DFT results

HSE06 hybrid DFT gives Cu₃LiTe₄Zr (space group P4̄3m, no. 215) a calculated direct gap Eg,dir of 2.697 eV and a median energy of optical excitations of 4.977 eV.

r2SCAN meta-GGA gives Cu₃Nb₂Ru (space group P6₃/mmc, no. 194) a density of states within about 0.4 eV of the Fermi energy of 0.892 states/eV per atom, a shear modulus (VRH average) of 61.16 GPa, an E_VRH of 166.7 GPa, an elastic stiffness coefficient c11 of 288.6 GPa, an elastic stiffness coefficient c12 of 208.7 GPa and an elastic stiffness coefficient c13 of 128.3 GPa.

PET-OMat-S (machine-learned potential) predicts that CuNb₂Ti (space group P4mm, no. 99) has a bulk modulus K of 139 GPa.

PET-OMat-S (machine-learned potential) gives Al₆Ni₅ (space group Immm, no. 71) an average volume per atom of 12.8 Å³/atom.

DFT (PBEsol) predicts that AgBa₄CuSi₆ (space group Fmm2, no. 42) has a density of states within about 0.4 eV of the Fermi energy of 0.386 states/eV per atom, a shear modulus (VRH average) of 40.11 GPa, an E_VRH of 97.90 GPa, an isotropic Poisson ratio (VRH) of 0.221, a longitudinal sound speed in the polycrystalline material of 4.765 km s⁻¹ and a transverse sound velocity vt of the polycrystalline aggregate of 2.853 km s⁻¹.

MACE-MPA-0 (machine-learned potential) gives MnMoNiPt (space group Pmmm, no. 47) a shear modulus (VRH average) of 104.4 GPa, an E_VRH of 267.6 GPa, an isotropic Poisson ratio (VRH) of 0.281, a longitudinal sound speed in the polycrystalline material of 5.262 km s⁻¹, a transverse sound velocity vt of the polycrystalline aggregate of 2.902 km s⁻¹ and a ΘD (elastic) of 403.8 K.

DFT (PBEsol) predicts that Mg₂Mn₂S₃Se (space group Cm, no. 8) (uniaxial strain ε = +1% along [001]) has an electron effective mass of 1.36 m₀.

DFT (PBEsol) gives Sr2LuFeO6 (space group Fm-3m) (remark: not the ground state) a calculated band gap of 0.20 eV.

HLE17 gives Co₂CrSn (space group Fm3̄m, no. 225) (keeping the CrRh₂Sn lattice) a density of states within about 0.2 eV of the Fermi energy of 1.064 states/eV per atom, an average band velocity magnitude at EF of 2.905 10⁵ m/s, a degree of spin polarisation around EF of -46.78 % and a maximum local spin moment of 3.823 Bohr magnetons.

r2SCAN meta-GGA gives Ni₂Si₂TiW (space group P2₁/m, no. 11) (pressurized to 5 GPa) a d_max from W to its first coordination shell of 3.205 Å and a ΔV/V0 of -2.128 %.

r2SCAN+rVV10 gives C₄NbW₃ (space group Fmm2, no. 42) a density of states within about 0.2 eV of the Fermi energy of 0.334 states/eV per atom.

r2SCAN meta-GGA predicts that Cd₄STe₄Zn (space group Cm, no. 8) has an average volume per atom of 31.6 Å³/atom.

PET-OMAD-S+D3(BJ) (machine-learned potential) predicts that BF₁₅O₃Te₃ (space group P6₃/m, no. 176) (+3% biaxial (0001) strain at constant perpendicular cell length) has a strain energy of 2.140 meV/atom and a direction-averaged in-plane stress σip (positive for tension) of 0.613 GPa.

HSE06 hybrid DFT gives CoInNiSb (space group Pmma, no. 51) ((100)-plane biaxial strain: -1.5%) (remark: doubtful: the cells may be in different spin or electronic states, so their differences needn't come from the stated change) a magnetic moment per atom of 0.36 μB per atom.

DFT (PBEsol) predicts that thallium hexachlorostannate (space group Fm3̄m, no. 225) ((001)-plane biaxial strain: +1.5%) has a calculated band gap of 2.28 eV.

PET-OMat-S (machine-learned potential) gives C₂Ge₃Si (space group Cm, no. 8) a bulk modulus K of 117 GPa.

r2SCAN+D3(BJ) predicts that C4Cl2F6Te (space group C2/c) has an enthalpy of formation of -0.92 eV atom⁻¹.

r2SCAN meta-GGA predicts that N₂TeZr₂ (space group P6₃/mmc, no. 194) has a density of states within about 0.2 eV of the Fermi energy of 0.092 states/eV per atom.

r2SCAN meta-GGA gives IrSb₂Zr₆ (space group P6̄2m, no. 189) ((0001)-plane biaxial strain: -2.4%) a unit-cell edge length a of 7.686 Å, a lattice parameter c of 3.758 Å, a crystal density of 8.491 g/cm³, an average nearest-neighbor distance of 2.842 Å, a distance from iridium to the closest atom in its first coordination shell of 2.676 Å and a d_max from Ir to its first coordination shell of 2.676 Å.

PET-OMAD-S (machine-learned potential) gives BaNaP (space group F4̄3m, no. 216) a longitudinal sound speed in the polycrystalline material of 3.206 km s⁻¹, a transverse sound velocity vt of the polycrystalline aggregate of 1.237 km s⁻¹ and a ΘD (elastic) of 131.8 K.

PBE+U predicts that Co₃O₈Sr₂Y (space group I4/mcm, no. 140) has a maximum local spin moment of 2.870 Bohr magnetons.

r2SCAN meta-GGA gives TiCoCuZn (space group F-43m) a density of states within about 0.2 eV of the Fermi energy of 0.500 states/eV per atom, an average band velocity magnitude at EF of 3.548 10⁵ m/s, a degree of spin polarisation around EF of 15.21 %, a shear modulus (VRH average) of 69.27 GPa, an E_VRH of 179.8 GPa and an elastic stiffness coefficient c11 of 190.5 GPa.

HSE06+BSE gives carbon disulphide (space group P4₂/mnm, no. 136) a binding energy Eb of the lowest-energy direct exciton of 2.849 eV and an energy of the first bright exciton of 3.379 eV.

AM05 gives AgAuSiTe₄Zn (space group I4̄, no. 82) a calculated band gap of 0.00 eV.